Simulation summary

r2SCAN gives Cr$_{6}$Ga$_{2}$GeCN$_{2}$ [#166] a ρ of 6.48 g/cm3, an energy relative to competing phases of 91 meV atom⁻¹, a cohesive energy E$_{c}$ of 4.23 eV atom⁻¹ and a DOS at E$_{F}$ of 0.45 per eV per atom.

r2SCAN+rVV10 predicts that LaAlSiS$_{5}$ [#14] has a magnetization M of 0.00 μB/atom.

r2SCAN+rVV10 predicts that NbRuWTe$_{6}$ [#4] has a ρ of 8.09 g/cm3, an energy relative to competing phases of 24 meV atom⁻¹, a cohesive energy E$_{c}$ of 4.43 eV atom⁻¹ and a DOS at E$_{F}$ of 0.18 per eV per atom.

r2SCAN+U gives CoSc$_{2}$ZrO$_{6}$ [#54] a theoretical smallest direct gap of 3.36 eV.

r2SCAN+U predicts that Y3FeO6 [Cmc21] has an energy gain of the most stable altermagnetic configuration over the lowest non-altermagnetic one of -4.3 meV per magnetic atom.

PBEsol gives Hf$_{5}$Ti$_{12}$Pd$_{6}$Cu$_{2}$ [#139] a modulus of elasticity in shear of 59 GPa and a Young modulus of 157 GPa.

r2SCAN+rVV10, harmonic predicts that PBrCl$_{4}$ [#129] has a lowest zone-center optical phonon frequency from r2SCAN (imaginary modes shown as negative) of 34 cm^-1, a max. phonon frequency at q = 0 (r2SCAN, without NAC) of 605 cm^-1, a min. cell-doubling phonon freq. (r2SCAN, imaginary as negative) of 20 cm^-1, a r2SCAN imaginary soft-mode frequency (most negative value, 0 if none) of 0 cm^-1, a highest phonon frequency calculated with r2SCAN of 633 cm^-1 and a mean phonon wavenumber at the r²SCAN level of 217 cm^-1.

r2SCAN+rVV10 predicts that Th$_{2}$HfZr$_{3}$Se$_{6}$S$_{6}$ [#6] has a formation energy of -1.77 eV atom⁻¹.

HSE06 predicts that K$_{2}$AgCuF$_{6}$ [#14] has a HSE06 mean altermagnetic band splitting of 0.081 eV.

G0W0 from HSE06 with spin-orbit coupling predicts that SC16 gallium arsenide has an E$_{inv}$ (G0W0, negative for inverted bands) of -0.02 eV, an energy margin of the class assignment at the G0W0 level of 0.02 eV and a lasting inversion energy from one-shot GW of -0.02 eV.

r2SCAN gives Mg$_{3}$B$_{2}$N$_{4}$ [#14] a volume per atom of 10.2 Å³/atom.

r2SCAN predicts that Ni$_{2}$B (dinickel boride) [#140] has a modulus of elasticity in shear of 113.6 GPa and a Young modulus of 300 GPa.

r2SCAN predicts that Ta$_{3}$Fe$_{2}$Si [#10] has a volume per atom of 14.5 Å³/atom.

PBEsol+DMFT at 600 K, paramagnetic gives MgFeO$_{2}$ [#70] a largest instantaneous local magnetic moment along one axis from DMFT of 3.87 μB, a largest long-lived local moment along one axis in paramagnetic DMFT of 3.85 μB and a DMFT band gap in the paramagnetic phase of 3.3 eV.

r2SCAN gives the (10-12) surface of HfN [P63/mmc] a surface energy γ of 2.09 J m-2.

r2SCAN+U gives Fe$_{3}$WO$_{6}$ [#205] a modulus of elasticity in shear of 48 GPa and a Young modulus of 128 GPa.

r2SCAN+rVV10 predicts that NiAuO$_{2}$(NO$_{3}$) [#2] (remark: the magnetic order is undecided) has a maximum on-site magnetic moment of 0.88 μB, a magnetisation μ$_{0M}$ of 0.06 T, a Fermi-level spin polarization magnitude of 100 % and a magnetic energy difference ΔE = E$_{other}$ − E$_{FM}$ (lowest-energy other order) of 0.0 meV per magnetic atom.

r2SCAN+rVV10 gives Ge$_{3}$As$_{6}$S [#12] a theoretical smallest direct gap of 1.00 eV.

PBEsol gives La$_{3}$Cr$_{2}$N$_{6}$ [#139] a formation energy of -1.17 eV atom⁻¹.

r2SCAN predicts that GdCu$_{3}$O$_{3}$ [#13] has a ρ of 6.52 g/cm3, an energy relative to competing phases of 37 meV atom⁻¹ and a cohesive energy E$_{c}$ of 5.08 eV atom⁻¹.

r2SCAN gives Zn3WO5 [P-62m] a magnetization M of 0.00 μB/atom.

r2SCAN+rVV10 gives FeBSe3 [P-1] a maximum on-site magnetic moment of 3.05 μB, a magnetisation μ$_{0M}$ of 0.00 T and a magnetic energy difference ΔE = E$_{other}$ − E$_{FM}$ (lowest-energy other order) of -263 meV per magnetic atom.

HSE06 predicts that YBe[BO3(OH)](OH) [P21] has a theoretical energy gap of 6.70 eV.

r2SCAN gives Fe$_{4}$AlGe$_{2}$Si$_{4}$ [#139] (nonmagnetic calculation) a formation energy of -0.12 eV atom⁻¹.

r2SCAN predicts that In$_{2}$Ge$_{3}$N$_{4}$ [#166] has a volume per atom of 14.7 Å³/atom.

r2SCAN+U predicts that CaNiScO$_{4}$ [#14] (remark: the magnetic order is undecided) has a maximum on-site magnetic moment of 1.16 μB, a magnetisation μ$_{0M}$ of 0.00 T and a magnetic energy difference ΔE = E$_{other}$ − E$_{FM}$ (lowest-energy other order) of 0.0 meV per magnetic atom.

r2SCAN predicts that GeW$_{2}$O$_{6}$ [#14] has a volume per atom of 14.4 Å³/atom.

r2SCAN predicts that the (31$\bar{1}$) facet of Mo$_{6}$Co$_{5}$Si$_{7}$ [#12] (nonmagnetic calculation) has a surface energy γ of 2.51 J m-2.

r2SCAN+U gives Mn$_{2}$SiO$_{5}$ [#2] a volume per atom of 10.3 Å³/atom.

r2SCAN predicts that Na2SnOsO6 [C2/m] has a ρ of 6.31 g/cm3, an energy relative to competing phases of 79 meV atom⁻¹, a cohesive energy E$_{c}$ of 4.61 eV atom⁻¹ and a DOS at E$_{F}$ of 0.12 per eV per atom.

r2SCAN predicts that In$_{2}$N [#160] (nonmagnetic calculation) has a volume per atom of 19.6 Å³/atom.

r2SCAN gives Ti2Mo3Al5 [Pmmm] a formation energy of -0.32 eV atom⁻¹.